At the scalar-relativistic Hartree-Fock level, an isolated neutral B–Rh atom pair (lowest electronic state found, head-on collision, by centre-of-mass energy) (remark: not checked against measurements) shows a distance of closest approach (at 1 eV) of 1.386 Å, a distance of closest approach (at 3 eV) of 1.306 Å, a distance of closest approach (at 10 eV) of 1.163 Å, a distance of closest approach (at 30 eV) of 0.994 Å, a distance of closest approach (at 100 eV) of 0.787 Å and a distance of closest approach (at 300 eV) of 0.583 Å.
According to r2SCAN-D4//ωB97X-D3(BJ), the process e⁻ + BH3(NH3) → BH2(NH3)⁻ + H (DEA, gas phase, product anion as loosely associated fragments) (remark: not checked against measurements) has a thermochemical threshold energy at 0 K of 2.73 eV.
At the r2SCAN+rVV10 level, S_Pt defect in a free-standing 1T-PtS2 monolayer shows a most stable charge with Fermi level in mid gap of 0.00 e.
At the r2SCAN+rVV10 on r2SCAN geometries level, one impact of a neutral 25 eV Ar atom on rearranged a-Si3N4 slab with NH2 and NH species (incident along the normal, on a line that passes 1.12 Å from N 4.2 Å below the top and 0.41 Å from Si 5.2 Å below the top, slab at 0 K, at the moment of the greatest force on the projectile) (remark: not checked against measurements; one trajectory, not a mean; a learned potential made the glass) shows a potential energy (relative to the slab at rest and the projectile far away) of 8.14 eV.
According to CCSD(T)//ωB97X-D3(BJ), the dissociation of gaseous (CuCl)2 into its monomers (remark: not checked against measurements) has a bond dissociation energy at 0 K of 2.34 eV.
According to ωB97M-V with measured sublimation enthalpies, the reaction Ru(cod)(CO)3(g) + 2 CH3OH(g) → Ru(s) + 4 C2H4(g) + 2 HCHO(g) + 3 CO(g) (cod: 1,5-cyclooctadiene) (remark: this method missed its lab check) has a reaction enthalpy at 298 K of 4.14 eV.
According to r2SCAN+rVV10, the reaction HCl(g) → HCl(surface, split or whole) on initially unpassivated, dimerized germanium (100) in the buckled p(2×2) structure, after taking up 3.1 HCl per nm² by adsorption (1.28 nm² cell) (remark: this method missed its lab check on metals) has a mean reaction energy (from zero up to this coverage) of -2.00 eV and a mean reaction energy (from 1.6 per nm² up to this coverage) of -2.03 eV.
At the HSE level, interstitial H near the interface of pseudomorphic Al0.25Ga0.75N on GaN(0001) (2.7 Å into the GaN from interface 1, the Ga face, (0001), of GaN against Al0.25Ga0.75N, bonded to 1 N at charge +1, bonded to 3 Ga at charge -1, Fermi level at the VBM of GaN, against H2 molecules) (remark: one site in one model; its depth differs with its charge; not checked against measurements) shows a formation energy (charge +1) of -0.72 eV.
According to LAK on r2SCAN geometries, an O atom (neighbours Ga at 1.80 Å (which has 3 O), Zn at 1.94 Å (4 O), Zn at 2.00 Å (5 O); 3.05 Å from the defect) at an O vacancy (charge +1; the missing O was bonded to 2 Ga and 1 Zn; nearest metals Ga at 1.4 Å, Ga at 1.7 Å, Zn at 2.6 Å, Zn at 3.1 Å and Zn at 3.2 Å) in a-GaZnO (Ga:Zn = 1:5) (remark: not checked against measurements; a learned potential made the glass; the structure isn't a minimum in HSE06; this form is never the stable one in HSE06) has an isotropic ¹⁷O hyperfine coupling of -20.8 MHz, a principal ¹⁷O hyperfine value (smallest in size) of -8.3 MHz, a principal ¹⁷O hyperfine value (middle in size) of -8.8 MHz and a principal ¹⁷O hyperfine value (largest in size) of -45.2 MHz.
According to r2SCAN on HSE06 geometries, a defect pair of a germanium substitutional on silicon and an oxygen interstitial in α-quartz silicon(IV) oxide (P3_221) (charge +2, spin 1, about C1 symmetry, nucleus: Ge with 4 O at 1.69 to 1.91 Å, part of the defect, 3.3 Å from the atom with the most spin) (remark: the isotropic part lacks core polarization) has an isotropic ⁷³Ge hyperfine coupling a of 0.41 MHz and an axial ⁷³Ge hyperfine coupling b (A∥ = a + 2b) of -0.07 MHz.
According to r2SCAN+rVV10, a T-phase (P4mm) BaTiO3 (001) layer between two grounded Pd (001) contacts (17 cation planes thick, ending in BaO, fcc Pd strained to fit the film, abrupt single-domain model, planes counted from the interface that the polarization points away from) (remark: not checked against measurements) has an out-of-plane polar cation-anion offset in cation plane 13 of 0.11 Å, an out-of-plane polar cation-anion offset in cation plane 14 of 0.13 Å, an out-of-plane polar cation-anion offset in cation plane 15 of 0.11 Å, an out-of-plane polar cation-anion offset in cation plane 16 of 0.13 Å and an out-of-plane polar cation-anion offset in cation plane 17 of 0.11 Å.
According to ωB97M-V//r2SCAN+rVV10, an inhibitor layer of trimethoxy(propyl)silane (bound by Si(nPr)(OMe)3 + H* → SiC5H13O2* + CH4O) on amorphous Ta2O5 with 4.7 OH/nm² (1.27 nm² cell) (remark: r2SCAN+rVV10 missed its lab check on layers' densities and losses; one patch of a glass that a learned potential made; the slab has a lower form) has a reaction energy per added molecule (from 0 to 0.8 per nm²) of -1.37 eV, a reaction energy per added molecule (from 0.8 to 1.6 per nm²) of -1.09 eV and a reaction energy per added molecule (from 1.6 to 2.4 per nm²) of -0.78 eV.
At the HSE level, Cl replacing O in the TaN(001) / a-HfO2 / TaN(001) stack with 4.8 O atoms per nm² in excess (2.0 Å from the electrode's outer plane at interface 1, at a site bonded to 2 Hf + 1 Ta, 8.0×10¹³ per cm²) (remark: one site in one model; includes a wider rearrangement of the stack; not checked against measurements) shows a formation energy at the electrode's Fermi level (against Cl2 molecules and O2 molecules) of 3.33 eV.
At the LAK on r2SCAN geometries level, an O atom (bonded to 2 In and 1 Ga; 2.65 Å from the defect) at an O vacancy holding one H (charge +1; as H on metal; the missing O was bonded to 3 Ga; nearest metals Ga at 1.9 Å, Ga at 2.3 Å, Ga at 2.3 Å, Zn at 2.5 Å and Ga at 3.4 Å) in amorphous indium gallium zinc oxide with an atomic ratio of In:Ga:Zn = 1:2:1 (remark: such values missed their lab check; a learned potential made the glass) shows a quadrupole coupling C_Q of ¹⁷O of 5.07 MHz.
At the scalar-relativistic r2SCAN level, an isolated neutral Nb–Hf atom pair (lowest electronic state found, positive if the Hf end is positive) shows a dipole moment (1.4 Å apart) of -0.01 D, a dipole moment (1.5 Å apart) of 0.21 D, a dipole moment (1.6 Å apart) of 0.38 D, a dipole moment (1.8 Å apart) of -1.45 D, a dipole moment (2 Å apart) of -1.25 D and a dipole moment (2.2 Å apart) of -1.21 D.
According to one-shot HSE06 on r2SCAN+rVV10 orbitals and geometries, an unsupported (001) nanosheet comprising 2 cationic layers of orthorhombic Pca21-HfO2 (polar axis c, 1×2 cell, with 1 × (O²⁻ added on the positive face and O²⁻ taken off on the negative face) per 52 Å² cell, faces named by its polarization as cut) (remark: not checked against measurements; the film left that phase as it relaxed, and what it became depends on the search; the k-mesh can miss a band edge) has an ionisation energy (polarization's positive face) of 8.94 eV, an ionisation energy (polarization's negative face) of 8.94 eV, an electron affinity (polarization's positive face) of 3.31 eV, an electron affinity (polarization's negative face) of 3.31 eV and a computed band gap (counting any surface states) of 5.6 eV.